| crystal | space group | case | theory | remark | result |
|---|---|---|---|---|---|
| dissociation of adsorbed CH3C(CH3)N into adsorbed CH3C(CH2)N and H on the Al/Ni-terminated NiAl(110) surface | - | - | harmonic transition-state theory on RPBE//rev-vdW-DF2 | - | log10 of the forward rate constant in s⁻¹ at 200 °C 3.9; log10 of the forward rate constant in s⁻¹ at 300 °C 5.6; log10 of the forward rate constant in s⁻¹ at 400 °C 6.7; log₁₀(k_−1/s⁻¹), reverse step, per site with θ = 1 for each reacting adsorbate, T = 300 °C 9.6 |
| gas-phase reaction Hf(NMe2)3(OMe) → HfH(NMe2)3 + HCHO | - | - | r2SCAN-D4//PBE0-D3(BJ) | not checked against measurements | 298 K reaction enthalpy 258.0 kJ mol⁻¹ |
| gaseous WHF5⁺ | - | doublet, rearranged, cation of: pentafluorohydridotungsten | ωB97X-D3(BJ) | - | lowest Hirshfeld atomic spin density among the F atoms 0.01; highest F Hirshfeld spin population 0.08 |
| cleavage of chlorine from surface-bound SiClN(CH3)2, with SiN(CH3)2 and Cl both staying adsorbed, on Mo3Si(110) terminated by silicon | - | - | rev-vdW-DF2 | not checked against measurements | ΔE_rxn (species adsorbed separately) 0.28 eV |
| substitutional F at the O site in a-InGaZnO with In:Ga:Zn = 2:1:1 | - | site: O, original coordination: 2 Zn (1.91, 1.95 Å) + 2 In (2.13, 2.14 Å), Fermi level: CBM, reference states: ½F2 and ½O2 | HISS | a learned potential made the glass; not checked against measurements; one site in one model; may include the glass's own relaxation; includes a lasting rearrangement of the glass | E_f (q = -1) 0.48 eV |
| a 5-atom Ni cluster on a free monolayer of MoS2, with one top S in 16 missing | - | lowest form found, unreacted with the surface | rev-vdW-DF2 | the same calculation in r2SCAN+rVV10 missed its lab check; each separated part has a vacancy of its own; rests on an intact structure that is metastable against reacting with the surface | energy gain per atom on clustering of isolated adatoms (positive if clustering is favorable) -0.61 eV; adatom detachment energy (one atom, final state an isolated adatom) -0.78 eV; energy to split into supported clusters of 3 and 2 atoms -0.71 eV |
| V_O defect in amorphous In-Zn oxide, In/Zn = 1/5 | - | N = 150 atoms, sample 3 | HSE06 hybrid DFT | a learned potential made the glass; not checked against measurements; the RPA puts such levels lower in energy; corrected for the glass's own relaxation | depth of the thermodynamic transition level ε(+2/0) below the CBM, using the most stable site for each charge -0.39 eV |
| formation of Mo(SiCl2F)F4 from MoF5 and SiCl2 via gas-phase insertion | - | - | ωB97M-V//ωB97X-D3(BJ) | this method missed its lab check on transition metals' reaction enthalpies | ΔHr(T = 298 K) -194.2 kJ mol⁻¹; Gibbs free energy of the products relative to the reactants at 100 °C and 1 bar -130.7 kJ mol⁻¹; Gibbs free energy of the products relative to the reactants at 200 °C and 1 bar -113.1 kJ mol⁻¹; Gibbs free energy of the products relative to the reactants at 300 °C and 1 bar -95.5 kJ mol⁻¹; Gibbs free energy of the products relative to the reactants at 400 °C and 1 bar -77.9 kJ mol⁻¹ |
| P_Se in free-standing monolayer InSe | - | - | r2SCAN+rVV10 | such values missed their lab check | (+/0) thermodynamic transition level above the valence band edge 0.34 eV; (+/0) thermodynamic transition level below the conduction band edge 1.73 eV; ε(+1/0) vs. vacuum -5.93 eV; (0/-) thermodynamic transition level above the valence band edge 0.97 eV; (0/-) thermodynamic transition level below the conduction band edge 1.10 eV; ε(0/-1) vs. vacuum -5.30 eV |
| the aqueous cleavage of the Si-O bond of Si(OH)3-OPO(OH)2 (a cluster model of phosphosilicate glass) by HF | - | 3 further explicit waters, etchant at 1 mol/L, associative path | LC-ωPBE-D3(BJ)/SMD//B3LYP-D4 | this method missed its lab check; the change with temperature is unreliable | log₁₀(k_TST/s⁻¹) per bond (80 °C, [etchant] = 1 M) 7.0 |
| gas-phase reaction Hf(OMe)4(NHMe2) → Hf(OMe)4 + HNMe2 | - | - | a collision-limit estimate on CCSD(T)//PBE0-D3(BJ) | not checked against measurements | common logarithm of an upper bound on the high-pressure-limit rate constant in s⁻¹ at 200 °C 9.5; common logarithm of an upper bound on the high-pressure-limit rate constant in s⁻¹ at 300 °C 10.9; common logarithm of an upper bound on the high-pressure-limit rate constant in s⁻¹ at 400 °C 11.9 |
| lone Nb atom on a substrate-free pristine hexagonal bilayer SiO2 membrane | - | adsorption minimum, periodically repeated 84-atom sheet | HSE06+rVV10 on r2SCAN+rVV10 geometries | - | E_HOMO − E_vac (atom side) -3.92 eV; lowest unoccupied level relative to vacuum on the atom side -2.51 eV |
| InAs (space group F-43m) doped with B to 1.1×10²¹ cm⁻³ (6.25% substitution of In) | - | periodically repeated neutral impurity, at the pure host's r2SCAN+rVV10 lattice constants, SOC not included | HSE06 on r2SCAN geometries | this method missed its lab check | computed doping-induced band gap change between the host-like band edges -0.195 eV |
| OH-terminated amorphous SiO2 (4.1 OH nm⁻²) | - | band of the bend of SiH bonded to Cl and two O (2 modes per cell) at the reacting site after the step O-SiHCl2* + H2O → O-SiHCl(OH)* + HCl (earlier: SiHCl3 binds at O-H and loses Cl as HCl), 1.5 nm² supercell | rev-vdW-DF2 | not checked against measurements; one small patch, and a learned potential made the glass; the product may have lower forms | IR band intensity per simulation cell (electric field along the surface normal) 7.1 km/mol |
| hexagonal boron nitride | - | Na_B | r2SCAN+rVV10 | - | net atomic charge of Na from Bader analysis, defect charge state 0 0.85 e; net atomic charge of Na from Bader analysis, defect charge state -1 0.85 e; net atomic charge of Na from Bader analysis, defect charge state -2 0.85 e |
| gas-phase reaction Sc(iPr)3 → Sc(iPr)2 + iPr | - | - | a collision-limit estimate on ωB97M-V//PBE0-D3(BJ) | not checked against measurements | common logarithm of an upper bound on the high-pressure-limit rate constant in s⁻¹ at 200 °C -9.8; common logarithm of an upper bound on the high-pressure-limit rate constant in s⁻¹ at 300 °C -4.6; common logarithm of an upper bound on the high-pressure-limit rate constant in s⁻¹ at 400 °C -1.0 |
| a-InGaZnO (In:Ga:Zn = 5:1:3) | - | In atom (bonded to 5 O; 3.27 Å from the defect) at interstitial H (charge +1; as a hydroxyl; nearest metals Zn at 2.6 Å, In at 2.8 Å, Zn at 2.8 Å, In at 2.9 Å and Ga at 3.0 Å) | HSE06 on r2SCAN geometries | such values missed their lab check, which had only other elements; a learned potential made the glass; includes a lasting rearrangement of the glass | ¹¹⁵In quadrupolar coupling constant C_Q -156 MHz |
| dissociation of adsorbed NH2NH into adsorbed NH2N and H on Ir(211) | - | - | r2SCAN+rVV10//rev-vdW-DF2 | not checked against measurements | ΔE_rxn (species adsorbed separately) -0.37 eV |
| H2S adsorbed on Si(111), with one Cl on each top Si atom | - | coverage 0.87 per nm², intact | r2SCAN+rVV10 | - | minimum nonbonded S(ads)···Cl(surf) distance 3.72 Å; largest change in sulfur-hydrogen bond length on adsorption 0.001 Å |
| the gas-phase ion-pair formation e⁻ + FeF2(CO)3 → FeF(CO)3⁺ + F⁻ + e⁻ | - | - | PBE0-D3(BJ)//ωB97X-D3(BJ) | not checked against measurements | thermodynamic energy threshold E_thr at 0 K 8.19 eV |
| planar-constrained layered hexagonal phase of Al0.67Sc0.33N with 8.33% of the cations replaced by Mg and 8.33% of the anions by O | - | fully relaxed, single Al28Sc16Mg4N44O4 SQS | r2SCAN meta-GGA | not checked against measurements | energy relative to the wurtzite phase 74.6 meV per formula unit |
| NiSi2 | Fm-3m | free-standing 0.61 nm diameter [100] nanowire, 12 atoms per repeat, as Ni4Si8 | r2SCAN meta-GGA | partly reconstructed from the ideal cut; magnetic here, unlike the bulk, perhaps spuriously | average relaxation-induced bond strain with respect to the ideal as-cut geometry 0.1 %; largest center-to-center distance between atoms across the nanowire 4.9 Å |
| TiSi2 | Fddd | La on Ti's site | PBEsol on r2SCAN geometries | not checked against measurements | solution energy of La relative to bulk La and bulk Ti 4.58 eV |
| Ga2O3 in the amorphous phase | - | Ga atom (bonded to 5 O; 3.98 Å from the defect) at interstitial H (charge -1; as a hydroxyl; nearest metals Ga at 2.4 Å, Ga at 2.7 Å, Ga at 2.8 Å, Ga at 2.9 Å and Ga at 3.1 Å) | LAK on r2SCAN geometries | such values missed their lab check; a learned potential made the glass; metals trap two of the electrons, and in HSE06 such forms are almost never as stable as charge +1 | ⁷¹Ga quadrupole coupling constant (C_Q) 24.9 MHz |